Computed values

- amorphous InGaZnO4 cooled from the melt at 3 K/ps, O atom (neighbours Ga at 1.82 Å (which has 4 O), Ga at 1.89 Å (4 O), In at 2.24 Å (6 O); 1.53 Å from the defect) at an O vacancy (charge +2; the missing O was bonded to 2 Ga and 1 Zn; nearest metals Ga at 1.9 Å, Ga at 2.0 Å, Zn at 2.7 Å, Zn at 2.8 Å and Zn at 3.2 Å), spectral broadening 1 eV, measured ZnO peak used as the energy calibration standard: r2SCAN with a full core hole (remark: such values missed their lab check; a learned potential made the glass) onset of the O K-edge absorption (where the cross-section reaches 0.25 Mb) 532.38 eV, centroid of the O K-edge absorption (over 528 to 548 eV) 538.60 eV, peak energy of the O K-edge absorption (1st of 2 peaks) 534.2 eV, peak energy of the O K-edge absorption (2nd of 2 peaks) 538.9 eV